* CdCN2 (space group R-3m, rhombohedral): DFT (r2SCAN) net magnetic moment 0.0 μB per atom
* Al2GeSiTe6 (space group Cc, monoclinic): r2SCAN+rVV10 density 4.61 g/cm³, energy above competing phases 81 meV/atom, cohesive energy 3.37 eV/atom
* iridium vanadium oxide IrV2O6 (space group P4_2/mnm, tetragonal): DFT (r2SCAN) shear modulus 99 GPa, Young's modulus 264 GPa
* palladium niobium oxide PdNbO4 (space group Pnna, orthorhombic): DFT (r2SCAN) net magnetic moment 0.0 μB per atom